DFT results

formula  symmetry  case  functional  remark  N(E) within ~0.4 eV of EF [states/eV per atom]
ZrRhNiIn  No. 216  V_Zr[0] center, 32-atom cell  HSE06  -  0.604
Rh3Zn  I4/mmm  -  r2SCAN+SOC  -  0.815
PdIn  No. 221  -  HSE06  -  0.295
Hf2GeSb  R3m  Bi substituting for Sb, 1 in 13  r2SCAN  -  0.470
Ni6SnSe2  Cm  Ga substituting for Sn, 1 in 4  SOGGA  -  0.723
V12NiSi3  Pmmm  -  PBEsol  -  1.176
Zr₂PdSi₂  No. 71  Pd_Si[0] center, 35-atom cell  PBEsol  -  0.606
Nb₃W₅  No. 229  V_W[0] center (next to 8 W), 32-atom cell  HSE06  -  0.570
LaIrRhSb₂  No. 129  Sb_Rh[0] center, 30-atom cell  SG4  -  0.500
Pt₃In₇  No. 229  -  HSE06  -  0.210
ZrTa₂AlC₂  No. 194  Hᵢ[0] center, 48-atom cell  HSE12s  doubtful: the average over energy may be far from the value at the Fermi level itself, and can even change the other way  0.236
Ag₄Cu  No. 123  Mg_Ag center (site 5 of 5), 12.5% Mg  WC  -  0.279